Crystal	Symmetry	Method	Result
MgFeGe	No. 129	DFT (PBEsol)	theoretical density 5.51 g/cc; formation energy with respect to competing phases 5 meV/atom; electronic DOS g(E<sub>F</sub>) 0.29 per eV per atom
Li3In3Bi2	R-3m	r2SCAN meta-GGA	theoretical density 5.94 g/cc; formation energy with respect to competing phases 3 meV/atom; cohesive energy (E<sub>coh</sub>) 2.40 eV/atom; electronic DOS g(E<sub>F</sub>) 0.08 per eV per atom
Al<sub>2</sub>SnSi<sub>2</sub>	No. 51	r2SCAN meta-GGA	magnetization M 0.00 μB/atom
CsAlCl<sub>3</sub>	No. 166	a learned potential, on a structure that the potential relaxed and DFT didn't	volume of the MLFF-optimized structure without DFT optimization 34.15 A^3/atom; ΔE<sub>f</sub> with both energy and relaxation from an ML potential instead of DFT -1.958 eV/atom; ΔE<sub>MLIP</sub> vs. competing phases (MLIP-relaxed, not DFT-relaxed) 57 meV/atom